Task: estimate the r2SCAN result for the (001) surface of Sc2CoIn [P4/mmm] (ending in In over Sc and, on the other side, ending in Sc over Co).
Answer: average surface formation energy 1.36 J m⁻² and azimuthally averaged mean surface stress (tensile > 0) 1.8 N/m

Task: estimate the r²SCAN with HSE06 band edges result for antisite Pt on the Zn sublattice (Pt_{Zn}) in double perovskite La2ZnPtO6 (remark: further charges may be stable).
Answer: full width at half maximum of the emission band at 300 K for hole capture at charge +1 0.48 eV

Task: estimate the r2SCAN result for the (100) surface of monoclinic LaBi3Mn4O12 [Pm] (terminated by 2 O over O and, on the other side, terminated by 2 O over O, LaBiMn2, O, 2 O, 2 O and O).
Answer: average surface formation energy 0.88 J m⁻² and azimuthally averaged mean surface stress (tensile > 0) 1.6 N/m

Q: What does r2SCAN give for the (001) surface of Pt5AlP [P4/mmm] (ending in half a plane of P over 2 Pt)?
A: The direction-averaged surface stress (tensile positive) is 2.0 N/m.